Crystal  Symmetry  Functional  Remark  E_form [eV per atom]  measured
Hf2N2S  P63/mmc  PET-MAD-S 1.6 (machine-learned potential)  -  -2.03  -
intermetallic YRhAuCd  Pmmm  rev-vdW-DF2  -  -0.54  -
C2Hf3N2Ti  Pmm2  r2SCAN  -  -1.55  -
Tl2SnZn2Te4  C2/m  PBEsol  -  -0.28  -
ordered W0.5Mo0.5O2  Imm2  PBEsol  -  -1.61  -
intermetallic Zr2Sn  I4/mcm  MACE-MPA-0 (machine-learned potential)  -  -0.41  -
niobium cobalt nickel silicide (Nb2CoNi3Si4)  C222  SevenNet-0 (machine-learned potential)  -  -0.56  -
Nb2GeC MAX phase  P63/mmc  MS0  doubtful: it includes the strain energy of another functional's geometry  -0.55  -
rubidium silver copper sulfide (RbAg2CuS2)  I4/mmm  MACE-MPA-0 (machine-learned potential)  -  -0.35  -
intermetallic VRe  Pm-3m  r2SCAN  -  -0.44  -
intermetallic La3Zn2Ga  P4/mmm  r2SCAN  -  -0.42  -
AlBGa2Sb4  P3m1  LDA  -  0.14  -
TiTe3  P4/mmm  PBEsol  -  -0.03  -
zirconium scandium vanadium germanide (Zr3ScV4Ge4)  I4mm  LDA  doubtful: it includes the strain energy of another functional's geometry  -0.71  -
GaAlNAs  P3m1  AM05  doubtful: it includes the strain energy of another functional's geometry  -0.31  -
intermetallic HfZr2Ru3  P4/mmm  r2SCAN+rVV10  doubtful: it includes the strain energy of another functional's geometry  -0.79  -
intermetallic Cu3Ga  Fm-3m  r2SCAN  -  -0.09  -
Bi3Br2ISr6  C2/m  PET-OMat-S (machine-learned potential)  -  -1.34  -
Br3CdI3InTl  P1  HSE06  -  -0.89  -
AuBa2ClO2  R-3m  r2SCAN  doubtful: it includes the strain energy of another functional's geometry  -2.32  -
intermetallic CdAu2Sn  Pm  optB86b-vdW  doubtful: it includes the strain energy of another functional's geometry  -0.17  -
Zn2SiO4  I-42m  TM  -  -2.04  Zn2SiO4 (R-3): formation enthalpy -1636.7 kJ/mol (298 K)
hafnium titanium ruthenium nitride (Hf2TiRuN4)  P2/m  PBEsol  -  -1.26  -
Ta2Al  P-62m  PBEsol  -  -0.04  Ta2Al (P42/mnm): formation enthalpy -34.2 kJ/mol (298 K, Knudsen effusion mass spectrometry)
intermetallic NbGa  Cmmm  LDA  -  -0.29  -
NbSi  Cmcm  MACE-MPA-0 (machine-learned potential)  -  -0.59  -
cesium silver carbide (CsAgC2)  P4/mmm  SevenNet-l3i5 (machine-learned potential)  -  0.28  -
intermetallic HfTiMoCu  P4mm  HSE06  -  -0.08  -
Cs2RbKCl4  P2/m  r2SCAN+D3(BJ)  -  -2.29  -
NiO4S2Ta2  Cm  r2SCAN+rVV10  doubtful: it includes the strain energy of another functional's geometry  -1.99  -
L10 PtV  -  LDA  -  -0.57  -
C3GeSi3Sn  R3m  r2SCAN  -  0.35  -